{"formula": "Mg9In4", "sg": "I4/m", "case": "neutral Mg-on-In antisite, 39-atom cell", "xc": "r2SCAN meta-GGA", "DOS within ~0.4 eV of EF [states/eV per atom]": 0.367}
{"formula": "BaNbP2O8", "sg": "C2/m, no. 12", "xc": "optB88-vdW", "DOS within ~0.4 eV of EF [states/eV per atom]": 0.522}
{"formula": "CaMg4Pd2", "sg": "P42/mnm, no. 136", "case": "substitutional Sn impurity at the Mg site, on 1 of 16 sublattice sites", "xc": "r2SCAN meta-GGA", "DOS within ~0.4 eV of EF [states/eV per atom]": 0.383}
{"formula": "La2GaSi3", "sg": "Fmmm", "case": "K substituting for La (next to 4 Ga and 8 Si), 12.5% K", "xc": "HSE06 hybrid DFT", "DOS within ~0.4 eV of EF [states/eV per atom]": 0.419}
{"formula": "Pt2NiCu5", "sg": "P-4m2", "case": "Mn substituting for Cu (site 3 of 6), 10% Mn", "xc": "HSE06 hybrid DFT", "DOS within ~0.4 eV of EF [states/eV per atom]": 0.245, "spin polarization near EF [%]": -12.18, "total spin moment per cell [μ_B]": 6.905, "largest on-site spin moment [μ_B]": 4.374}
{"formula": "Hf6MnAsP", "sg": "P-6", "xc": "DFT-LDA", "DOS within ~0.4 eV of EF [states/eV per atom]": 0.839, "spin polarization near EF [%]": -0.12, "largest on-site spin moment [μ_B]": 0.225}
{"formula": "ZrCu6Ga6", "sg": "Immm", "xc": "OFR2", "DOS within ~0.4 eV of EF [states/eV per atom]": 0.254}
{"formula": "T′-La2CuO4", "sg": "I4/mmm, no. 139", "xc": "r2SCAN meta-GGA", "DOS within ~0.4 eV of EF [states/eV per atom]": 0.141}
{"formula": "CrPd9Ag2", "sg": "P4/mmm, no. 123", "case": "substitutional Mo impurity at the Cr site, on 1 of 4 sublattice sites", "xc": "BEEF-vdW", "remark": "not the ground state", "DOS within ~0.4 eV of EF [states/eV per atom]": 1.047, "spin polarization near EF [%]": 16.78, "largest on-site spin moment [μ_B]": 2.958}
{"formula": "Hf4RhPd3", "sg": "Pm, no. 6", "case": "substitutional Zn impurity at the Pd site (site 2 of 3), on 1 of 12 sublattice sites", "xc": "optB88-vdW", "DOS within ~0.4 eV of EF [states/eV per atom]": 0.770}
{"formula": "Si5C", "sg": "P2/m, no. 10", "case": "neutral Si monovacancy (site 3 of 5), supercell size: 24 atoms", "xc": "GFN1-xTB (tight binding)", "DOS within ~0.4 eV of EF [states/eV per atom]": 0.270}
{"formula": "L10 MnAl", "case": "substitutional Sb impurity at the Mn site, on 1 of 16 sublattice sites", "xc": "AM05", "DOS within ~0.4 eV of EF [states/eV per atom]": 0.623, "spin polarization near EF [%]": -33.31, "total spin moment per cell [μ_B]": 36.18, "largest on-site spin moment [μ_B]": 2.637}
{"formula": "Ba2Au6ZnGa", "sg": "R-3m", "xc": "r2SCAN meta-GGA", "DOS within ~0.4 eV of EF [states/eV per atom]": 0.394}
{"formula": "TaW5Mo2", "sg": "I4/mmm, no. 139", "xc": "DFT (PBEsol)", "DOS within ~0.4 eV of EF [states/eV per atom]": 0.448}
{"formula": "La2Pd4GaAs3", "sg": "C222, no. 21", "case": "substitutional Ag impurity at the Pd site (site 3 of 3), on 1 of 12 sublattice sites", "xc": "r2SCAN+D3(BJ)-ATM", "DOS within ~0.4 eV of EF [states/eV per atom]": 0.432}
{"formula": "Nb6CP2", "sg": "C2/m", "case": "neutral Nb vacancy (14-fold site), 27-atom cell", "xc": "DFT (PBEsol)", "DOS within ~0.4 eV of EF [states/eV per atom]": 0.491}
{"formula": "Ta2Mo3CrC6", "sg": "P3m1, no. 156", "case": "neutral interstitial C, supercell size: 48 atoms", "xc": "DFT (PBEsol)", "DOS within ~0.4 eV of EF [states/eV per atom]": 0.350}
{"formula": "rutile RuO2", "case": "substitutional Cd impurity at the Ru site, 12.5% Cd doping", "xc": "r2SCAN+rVV10+SOC", "remark": "doubtful: the average over energy may be far from the value at the Fermi level itself, and can even change the other way", "DOS within ~0.4 eV of EF [states/eV per atom]": 0.561}
{"formula": "BaSr2Ca3", "sg": "P4/mmm, no. 123", "case": "neutral N interstitial, supercell size: 24 atoms", "xc": "vdW-DF", "DOS within ~0.4 eV of EF [states/eV per atom]": 1.191}
{"formula": "ordered Ba0.75Sr0.25Mg", "sg": "P4/mmm, no. 123", "case": "neutral Ba monovacancy (14-fold site), supercell size: 32 atoms", "xc": "r2SCAN meta-GGA", "DOS within ~0.4 eV of EF [states/eV per atom]": 0.981}
{"formula": "Nb4AlC2", "sg": "Cmcm, no. 63", "case": "substitutional In impurity at the Al site, on 1 of 4 sublattice sites", "xc": "DFT (PBEsol)", "remark": "doubtful: it relaxed to a cell whose proportions differ from the given one's by over 8%", "DOS within ~0.4 eV of EF [states/eV per atom]": 0.443}
{"formula": "Sc8C3NS3", "sg": "R-3m, no. 166", "case": "neutral C monovacancy, supercell size: 30 atoms", "xc": "DFT-LDA", "DOS within ~0.4 eV of EF [states/eV per atom]": 0.446}
{"formula": "Si3C", "sg": "Cmcm, no. 63", "xc": "DFT-LDA", "DOS within ~0.4 eV of EF [states/eV per atom]": 0.119}
{"formula": "ordered CaAl1.5Ga2.5", "sg": "C222, no. 21", "xc": "DFT-LDA", "DOS within ~0.4 eV of EF [states/eV per atom]": 0.300}